DFT results

When N on O's site in amorphous InGaZnO4 of low density (4.75 g/cm³) (at an O site originally bonded to Zn at 2.06 Å, In at 2.07 Å, In at 2.09 Å) is calculated with HISS (remark: a learned potential made the glass; not checked against measurements, and a related check on crystals missed; one site in one model), the Ec − ε(+/−) is 1.22 eV and the ε(+/−) − Ev is 1.83 eV.